DFT results

Compound  Theory  Remark  a [angstrom]  b [angstrom]  c lattice constant [angstrom]
orthorhombic lithium tetrahydroborate  RPBE  it relaxed far from the starting structure  8.662  4.493  6.051